Relaxed structures from a DFT study of Cu substituting for Co at the Σ9 (221)[1-10] symmetric tilt grain boundary in fluorite CoSi2

They can include metastable forms and reference structures, such as a clean host or a free molecule. Learned potentials proposed many of the starting structures, and made any amorphous part.

A bicrystal and its third vector (Co83CuSi168), relaxed in r2SCAN:
252
Lattice="11.276 0 0.0013 0 11.276 0.0019 0.0029 0.0043 25.009" pbc="T T T"
Si 0.946 6.168 0.24
Si 4.705 6.167 0.238
Si 8.464 6.167 0.238
Co 2.826 4.992 0.594
Co 6.584 4.992 0.593
Co 10.343 4.992 0.594
Si 0.946 3.657 0.81
Si 4.705 3.657 0.811
Si 8.464 3.657 0.811
Si 2.826 9.247 1.076
Si 6.584 9.245 1.074
Si 10.343 9.246 1.076
Co 0.946 8.099 1.36
Co 4.705 8.098 1.357
Co 8.464 8.098 1.357
Si 2.826 6.862 1.879
Si 6.584 6.861 1.879
Si 10.343 6.862 1.879
Si 0.946 1.267 1.997
Si 4.704 1.267 1.996
Si 8.465 1.267 1.996
Co 2.825 0.003 2.109
Co 6.584 0.003 2.104
Co 10.343 0.003 2.109
Si 2.826 4.385 2.746
Si 6.584 4.385 2.744
Si 10.343 4.385 2.746
Si 0.946 9.985 2.723
Si 4.705 9.985 2.72
Si 8.464 9.985 2.72
Co 0.946 3.141 3.107
Co 4.705 3.14 3.109
Co 8.464 3.14 3.109
Si 2.825 1.874 3.58
Si 6.584 1.874 3.576
Si 10.343 1.874 3.58
Si 0.946 7.499 3.619
Si 4.706 7.496 3.616
Si 8.463 7.496 3.616
Co 2.825 6.265 4.076
Co 6.584 6.263 4.076
Co 10.344 6.265 4.076
Si 2.826 10.662 4.416
Si 6.584 10.66 4.412
Si 10.343 10.662 4.416
Si 0.946 5.001 4.513
Si 4.704 5.001 4.512
Si 8.465 5.001 4.511
Co 0.947 9.414 4.89
Co 4.706 9.41 4.885
Co 8.463 9.41 4.885
Si 0.947 2.524 5.354
Si 4.705 2.523 5.355
Si 8.464 2.523 5.355
Si 2.826 8.15 5.391
Si 6.585 8.147 5.391
Si 10.343 8.15 5.391
Co 2.826 1.26 5.77
Co 6.585 1.258 5.763
Co 10.343 1.26 5.77
Si 0.947 0.002 6.232
Si 4.706 0.002 6.223
Si 8.463 0.002 6.223
Si 2.824 5.627 6.268
Si 6.585 5.622 6.27
Si 10.345 5.627 6.268
Co 0.947 4.369 6.737
Co 4.699 4.368 6.737
Co 8.47 4.368 6.737
Si 6.585 3.11 7.138
Si 0.947 8.761 7.101
Si 4.707 8.758 7.099
Si 8.462 8.758 7.099
Si 2.824 3.103 7.16
Si 10.345 3.103 7.16
Co 2.827 7.497 7.605
Co 6.585 7.493 7.607
Co 10.342 7.497 7.605
Si 2.834 0.629 7.983
Si 6.585 0.633 7.984
Si 10.336 0.629 7.983
Si 0.947 6.249 8.078
Si 4.705 6.245 8.082
Si 8.464 6.245 8.081
Co 0.947 10.648 8.428
Co 4.707 10.645 8.418
Co 8.462 10.645 8.418
Si 0.947 3.763 8.924
Si 4.697 3.751 8.926
Si 8.472 3.751 8.925
Si 2.834 9.41 8.865
Si 6.585 9.407 8.87
Si 10.336 9.41 8.866
Co 2.809 2.473 9.43
Co 6.585 2.496 9.382
Co 10.36 2.473 9.43
Si 0.947 1.237 9.722
Si 4.714 1.245 9.746
Si 8.455 1.245 9.746
Si 2.827 6.922 9.771
Si 6.585 6.922 9.774
Si 10.343 6.922 9.771
Co 0.947 5.627 10.389
Co 4.704 5.629 10.392
Co 8.466 5.629 10.392
Si 2.825 4.374 10.505
Si 6.584 4.366 10.504
Si 10.343 4.374 10.505
Si 0.947 10.001 10.584
Si 4.72 10.048 10.608
Si 8.45 10.048 10.608
Co 2.823 8.816 11.12
Co 6.585 8.812 11.132
Co 10.347 8.816 11.12
Si 0.947 7.654 11.417
Si 4.705 7.666 11.415
Si 8.466 7.666 11.415
Si 2.868 1.994 11.716
Si 6.585 1.99 11.689
Si 10.302 1.994 11.715
Co 4.715 0.656 11.902
Co 8.454 0.656 11.902
Cu 0.946 0.546 12.007
Si 2.951 10.672 12.309
Si 6.584 10.745 12.257
Si 10.216 10.671 12.31
Si 2.834 5.121 12.739
Si 6.591 5.115 12.741
Si 10.348 5.121 12.739
Co 0.952 6.293 13.1
Co 4.709 6.296 13.097
Co 8.472 6.296 13.097
Si 2.83 7.631 13.318
Si 6.59 7.624 13.313
Si 10.349 7.631 13.318
Si 0.952 2.049 13.642
Si 4.725 2.037 13.583
Si 8.454 2.037 13.583
Co 2.832 3.176 13.841
Co 10.348 3.176 13.84
Co 6.59 3.192 13.876
Si 0.952 4.431 14.384
Si 4.706 4.423 14.381
Si 8.474 4.423 14.381
Si 2.816 10.03 14.544
Si 6.591 10.005 14.497
Si 10.366 10.03 14.544
Co 4.715 11.274 14.602
Co 8.467 11.274 14.601
Co 0.953 0.028 14.676
Si 2.845 1.301 15.237
Si 6.59 1.295 15.228
Si 10.335 1.301 15.236
Si 0.952 6.894 15.256
Si 4.71 6.894 15.251
Si 8.471 6.894 15.251
Co 2.83 8.14 15.62
Co 6.59 8.138 15.616
Co 10.351 8.14 15.62
Si 2.833 3.782 16.117
Si 6.59 3.785 16.126
Si 10.348 3.782 16.116
Si 0.953 9.4 16.11
Si 4.713 9.405 16.086
Si 8.468 9.405 16.086
Co 0.952 5.011 16.58
Co 4.709 5.014 16.58
Co 8.472 5.014 16.58
Si 4.714 0.619 16.925
Si 8.467 0.619 16.924
Si 0.952 0.63 16.952
Si 2.83 6.277 17.017
Si 6.59 6.276 17.014
Si 10.35 6.276 17.017
Co 2.839 1.876 17.399
Co 6.59 1.869 17.394
Co 10.342 1.876 17.399
Si 0.952 3.133 17.904
Si 4.715 3.136 17.904
Si 8.466 3.136 17.904
Si 2.832 8.757 17.871
Si 6.59 8.756 17.864
Si 10.349 8.757 17.871
Co 0.952 10.023 18.29
Co 4.712 10.023 18.273
Co 8.469 10.023 18.273
Si 2.834 0.005 18.738
Si 6.59 0.003 18.737
Si 10.347 0.005 18.737
Si 0.952 5.647 18.774
Si 4.71 5.649 18.775
Si 8.47 5.649 18.775
Co 2.831 6.904 19.241
Co 6.59 6.905 19.237
Co 10.35 6.904 19.241
Si 2.833 2.523 19.614
Si 6.59 2.521 19.612
Si 10.348 2.523 19.614
Si 4.711 8.17 19.65
Si 8.469 8.17 19.65
Si 0.952 8.168 19.656
Co 0.952 3.782 20.12
Co 4.713 3.784 20.119
Co 8.468 3.784 20.119
Si 0.952 10.651 20.508
Si 4.711 10.651 20.498
Si 8.469 10.651 20.498
Si 2.831 5.032 20.592
Si 6.59 5.034 20.592
Si 10.349 5.032 20.592
Co 2.832 0.639 20.933
Co 6.59 0.638 20.931
Co 10.348 0.639 20.933
Si 0.952 1.87 21.39
Si 4.711 1.871 21.39
Si 8.469 1.871 21.39
Si 2.831 7.521 21.43
Si 6.59 7.521 21.427
Si 10.349 7.521 21.43
Co 0.952 8.786 21.903
Co 4.711 8.787 21.897
Co 8.47 8.787 21.897
Si 0.952 4.358 22.285
Si 4.711 4.357 22.285
Si 8.469 4.357 22.285
Si 2.832 10.034 22.264
Si 6.59 10.034 22.261
Si 10.348 10.034 22.264
Co 2.833 5.651 22.9
Co 6.59 5.652 22.901
Co 10.347 5.651 22.9
Si 0.952 6.913 23.014
Si 4.711 6.916 23.011
Si 8.469 6.916 23.011
Si 2.832 1.235 23.13
Si 6.59 1.234 23.128
Si 10.349 1.235 23.13
Co 0.952 2.471 23.647
Co 4.711 2.471 23.648
Co 8.469 2.471 23.648
Si 2.831 3.618 23.931
Si 6.59 3.618 23.931
Si 10.349 3.618 23.931
Si 0.952 9.306 24.198
Si 4.71 9.305 24.195
Si 8.47 9.305 24.195
Co 2.832 10.641 24.416
Co 6.59 10.639 24.413
Co 10.348 10.641 24.416
Si 0.952 0.541 24.768
Si 4.712 0.54 24.768
Si 8.468 0.54 24.768
